Calculated properties

Compound  Case  Method  Remark  In 3d core-level binding energy shift relative to the In average in the defect-free film [eV]
non-crystalline InGaZnO<sub>4</sub> formed by cooling at 3 kelvin per picosecond  In atom (with a share of the trapped electrons; neighbours O at 2.16, 2.26 and 2.43 Å; nearest metal Zn at 2.92 Å; 3.52 Å from the defect) at interstitial H (charge -1; as a hydroxyl; nearest metals Ga at 2.4 Å, In at 2.7 Å, Ga at 2.7 Å, In at 2.9 Å and Ga at 3.2 Å)  LAK ΔSCF on r²SCAN geometries  not checked against measurements; a learned potential made the glass; it may ionize in a larger cell; metals trap two of the electrons, and in HSE06 such forms are almost never as stable as charge +1; without the cell's charged background, about 0.2 eV higher per unit of positive charge  -0.42